Simulation summary

According to DFT-r2SCAN, the (110) facet of monoclinic Bi₂Si₂O₇ in C2/m has a surface energy of 0.6 J/m².